{"compound": "Ni3Pt2Mo3Mn2", "space_group": "#123", "method": "PBEsol+SOC", "total magnetic moment per atom [μ_B/atom]": 0.75}
{"compound": "MoTlBr6", "space_group": "Fm-3m", "method": "r2SCAN-L", "density of electronic states g(E) within roughly 0.2 eV on either side of the Fermi level [states/eV per atom]": 0.952, "degree of spin polarisation around EF [%]": 100, "largest local spin magnetic moment μ_spin [μB]": 0.967}
{"compound": "Ga2HfF8", "space_group": "#12", "method": "HSE12s", "calculated min. direct gap [eV]": 5.699}
{"compound": "CdPbSTe", "space_group": "#160", "method": "r²SCAN", "directionally averaged hole effective mass (harmonic mean) [m_e]": 0.329}
{"compound": "CuCsF6", "space_group": "#148", "method": "r²SCAN", "bulk modulus B [GPa]": 16}
{"compound": "V2LiNaSe3S", "space_group": "#12", "method": "HSE", "lattice parameter a [angstrom]": 28.30, "cell length b [angstrom]": 3.362, "cell parameter along the c axis [angstrom]": 5.824, "mass density [g/cm³]": 4.910, "mean nearest-neighbour (NN) spacing [angstrom]": 2.504, "conventional-cell β [°]": 101.8}
{"compound": "Mo2WS6", "system": "two-dimensional (2D) nanosheet", "method": "GFN1-xTB (tight binding)", "directionally averaged hole effective mass (harmonic mean) [m_e]": 1.455}
{"compound": "21R-SiC", "system": "strained +4.5% in shear between [1-100] and [11-20]", "method": "Tersoff (force field)", "strain energy per atom [meV/atom]": 11.81, "τ [GPa]": 8.092}
{"compound": "Au2CoGeS4", "space_group": "Pmn21", "method": "GGA-PBEsol", "remark": "not the ground state", "density of electronic states g(E) within roughly 0.4 eV on either side of the Fermi level [states/eV per atom]": 0.588, "degree of spin polarisation around EF [%]": -23.20, "largest local spin magnetic moment μ_spin [μB]": 1.292}
{"compound": "GaInSSe", "space_group": "#31", "system": "biaxial ε∥ = -2%, (001) plane", "method": "GW (G0W0 from PBEsol)", "calculated bandgap [eV]": 2.04}
{"compound": "InAgTe2", "space_group": "#33", "method": "GGA-PBEsol", "median optical transition energy [eV]": 3.179}
{"compound": "Zr2CoNiSb2", "space_group": "P-4m2", "method": "r²SCAN", "density of electronic states g(E) within roughly 0.2 eV on either side of the Fermi level [states/eV per atom]": 0.431, "GH [GPa]": 75.89, "aggregate Young's modulus Y (VRH) [GPa]": 192.6, "elastic modulus C11 [GPa]": 235.1, "elastic modulus C12 [GPa]": 106.1, "elastic modulus C13 [GPa]": 75.95}